[DFT (PBE)] ZrOs (Pm-3m): density of states within about 0.2 eV of the Fermi level = 0.203 states/eV per atom, mean Fermi velocity = 9.441 10⁵ m/s, Drude plasma energy (mean over directions) = 5.200 eV, resistivity times mean free path, ρλ (mean over directions) = 16.74 10⁻¹⁶ Ω m²